Simulation summary

Calculations on K5AgO2I2 (space group Pbam) with r²SCAN yield a ρ_calc of 3.51 g/cm3, a decomposition energy (negative if stable) of -30 meV/atom and an atomisation energy per atom of 2.89 eV atom⁻¹.
Calculations on Sr2Mn2NiAs2O2 (space group I4/mmm) with r²SCAN yield a ρ_calc of 5.62 g/cm3, a decomposition energy (negative if stable) of 155 meV/atom, an atomisation energy per atom of 4.36 eV atom⁻¹ and a N(E_F) of 0.19 per eV per atom.
Calculations on MgNb3O6 (space group C2/m) with r²SCAN yield a ρ_calc of 5.69 g/cm3, a decomposition energy (negative if stable) of 49 meV/atom, an atomisation energy per atom of 6.51 eV atom⁻¹ and a N(E_F) of 0.21 per eV per atom.
Calculations on Co3TiO5 (space group C2) with r2SCAN+U yield a ρ_calc of 5.44 g/cm3 and a decomposition energy (negative if stable) of 128 meV/atom.
With r²SCAN, we obtain for LuOs3B2 (space group P6/mmm) a ρ_calc of 16.20 g/cm3, a decomposition energy (negative if stable) of 90 meV/atom, an atomisation energy per atom of 7.21 eV atom⁻¹ and a N(E_F) of 0.45 per eV per atom.
Calculations on LaSeF (space group P63/mmc) with r2SCAN+D4 yield a ρ_calc of 6.23 g/cm3 and a decomposition energy (negative if stable) of -21 meV/atom.
With r²SCAN, we obtain for Sr2SiP4 (space group I-42d) a ρ_calc of 3.24 g/cm3, a decomposition energy (negative if stable) of 2 meV/atom and an atomisation energy per atom of 4.02 eV atom⁻¹.
Calculations on Th2(CN2)N2 (space group P-1) (no spin) with r²SCAN yield a ρ_calc of 8.23 g/cm3 and an atomisation energy per atom of 6.95 eV atom⁻¹.
Calculations on Ti2TaTc (space group P4mm) with r2SCAN+rVV10 yield a ρ_calc of 9.49 g/cm3, an atomisation energy per atom of 6.47 eV atom⁻¹ and a N(E_F) of 0.69 per eV per atom.
Measurements on VF2 (tetragonal, P42/mnm) find a density of 3960 kg/m³. Calculations on VF2 (space group P312) with r2SCAN+rVV10 yield a ρ_calc of 3.99 g/cm3, a decomposition energy (negative if stable) of 85 meV/atom and an atomisation energy per atom of 5.21 eV atom⁻¹.
With r²SCAN, we obtain for Mn2FeNbO6 (space group R3) a ρ_calc of 5.33 g/cm3 and an atomisation energy per atom of 5.69 eV atom⁻¹.
Calculations on BaSrZrO4 (space group Aem2) with r²SCAN yield a ρ_calc of 5.56 g/cm3 and an atomisation energy per atom of 6.36 eV atom⁻¹.
With r²SCAN, we obtain for YPt2Ge2 (space group I4/mmm) a ρ_calc of 11.22 g/cm3, a decomposition energy (negative if stable) of 89 meV/atom, an atomisation energy per atom of 5.51 eV atom⁻¹ and a N(E_F) of 0.49 per eV per atom.
With r²SCAN, we obtain for Hf2SiTe2 (space group R-3m) a ρ_calc of 8.18 g/cm3, a decomposition energy (negative if stable) of 109 meV/atom, an atomisation energy per atom of 5.22 eV atom⁻¹ and a N(E_F) of 0.27 per eV per atom.
Measurements on Sn2P2S6 (monoclinic, Pc) find a density of 3.574 g/cm³ (single crystal, calculated from X-ray cell). With r2SCAN+rVV10, we obtain for Sn2P2S6 (space group C2/c) a ρ_calc of 3.25 g/cm3, a decomposition energy (negative if stable) of 21 meV/atom and an atomisation energy per atom of 3.66 eV atom⁻¹.
Calculations on Sc4C3 (space group I-43d) with r2SCAN+rVV10 yield a ρ_calc of 3.87 g/cm3, a decomposition energy (negative if stable) of -64 meV/atom and an atomisation energy per atom of 6.38 eV atom⁻¹.
In the lab, YSb (Fm-3m) shows a density of 5.97 g/cm³ (298 K) and a cohesive energy of 911 kJ/mol, or 4.72 eV per atom (heats of formation). With r2SCAN+rVV10, we obtain for YSb (space group R-3m) a ρ_calc of 5.80 g/cm3, a decomposition energy (negative if stable) of 55 meV/atom, an atomisation energy per atom of 4.92 eV atom⁻¹ and a N(E_F) of 0.12 per eV per atom.
With r2SCAN+rVV10, we obtain for Ca3Pd4B4C3 (space group I4/mmm) a ρ_calc of 5.48 g/cm3, a decomposition energy (negative if stable) of 223 meV/atom, an atomisation energy per atom of 5.52 eV atom⁻¹ and a N(E_F) of 0.27 per eV per atom.
With GGA-PBE, we obtain for GdHS (space group P-6m2) a ρ_calc of 6.70 g/cm3, a decomposition energy (negative if stable) of -116 meV/atom and an atomisation energy per atom of 4.55 eV atom⁻¹.
Calculations on Li2CrO3 (space group P-1) with r2SCAN+U yield a ρ_calc of 3.24 g/cm3 and a decomposition energy (negative if stable) of 31 meV/atom.
Calculations on RbAgAl2Se4 (space group P2) with r2SCAN+rVV10 yield a ρ_calc of 3.85 g/cm3 and an atomisation energy per atom of 3.76 eV atom⁻¹.
With r²SCAN, we obtain for Ti2VN3 (space group I4/mmm) (spin-restricted) a ρ_calc of 5.67 g/cm3, an atomisation energy per atom of 6.42 eV atom⁻¹ and a N(E_F) of 0.498 per eV per atom.
Calculations on LiCa2F5 (space group C2/c) with GGA-PBE yield a ρ_calc of 3.09 g/cm3, a decomposition energy (negative if stable) of 37 meV/atom and an atomisation energy per atom of 5.04 eV atom⁻¹.
Calculations on HfPd (space group Cmcm) with GGA-PBE yield a ρ_calc of 12.55 g/cm3, a decomposition energy (negative if stable) of 0 meV/atom, an atomisation energy per atom of 5.73 eV atom⁻¹ and a N(E_F) of 0.70 per eV per atom.